Calculated properties

mTASK run on Ta2MoWS3Se5 (Cm) finished: mean density of states in a window of roughly ±0.4 eV centred on E_F = 0.295 states/eV per atom
HSE06 run on Ge3Sb2Se2Te4 (Cm), neutral Te_Ge center (site 2 of 3), supercell of 33 atoms finished: calculated E_LUMO − E_HOMO = 0.000 eV